formula, symmetry, case, functional, remark, formation energy per atom [eV/atom]
Mo4S5Se3, Pm, Pm order with 50% unlike pairs, SevenNet-l3i5+D3(BJ) (machine-learned potential), -, -0.88
TaHfSi₃Ge, #8, -, optB88-vdW, doubtful: it includes the strain energy of another functional's geometry, -0.24
GeMoCSn, P3m1, -, r2SCAN, doubtful: it includes the strain energy of another functional's geometry, 0.77
ordered AlSe₀.₅S₀.₅, #160, -, PET-OMat-S+D3(BJ) (machine-learned potential), -, -0.77